m-zirconia, yttrium replacing zirconium adjacent to yttrium replacing zirconium, charge -1, spin 1/2, about C1 symmetry, nucleus: O with 2 Zr at 2.02 to 2.05 Å and 1 Y at 2.28 Å, 2.81 Å from the atom with the most spin by r2SCAN on HSE06 geometries (remark: this charge is never the stable one) → ¹⁷O quadrupolar coupling constant CQ 1.29 MHz, Voronoi spin population of the atom 0.036 electrons
monoclinic hafnium oxide, palladium replacing hafnium, charge +2, spin 1, about C1 symmetry, nucleus: O with 3 Hf at 2.03 to 2.19 Å, 2.7 Å from the atom with the most spin by r2SCAN on HSE06 geometries → ¹⁷O quadrupolar coupling constant CQ -1.79 MHz, Voronoi spin population of the atom 0.093 electrons
β-gallium oxide, iron replacing gallium adjacent to aluminum replacing gallium, charge +1, spin 2, on the Ga site with 6 O at a mean 2.00 Å and the Ga site with 6 O at a mean 2.00 Å, about C1 symmetry, nucleus: O with 1 Fe at 1.86 Å, 1 Ga at 1.90 Å and 1 Al at 1.99 Å, 1.86 Å from the atom with the most spin by HSE06 hybrid DFT (remark: the ground state is unsure; the sign means little, as η is near 1) → ¹⁷O quadrupolar coupling constant CQ 5.78 MHz, ηQ 0.92